| formula | method | oxygen adsorption energy (θ = 1/4 ML) [eV] | differential O chemisorption energy (1/4 → 1/2 ML) [eV] |
|---|---|---|---|
| oxygen on Pd(111) at -3% strain | r2SCAN (free layers: 3, k points: 12, layers: 7) | -1.29 | -0.44 |